With ωB97X-D3(BJ), we obtain for the gas-phase protolysis ScCp2Cl + HCOOH → Sc(HCOO)CpCl + CpH a Sc–C bond distance (reacting bond, first reactant) of 2.44 Å, a BO_Mayer(Sc–C) of the reacting bond in reactant 1 of 1.82, a Sc Hirshfeld charge (first reactant) of 0.44 e, a length of the reacting H–O bond in the second reactant of 0.97 Å and a Mayer bond order of the reacting H-O bond in the second reactant of 0.95.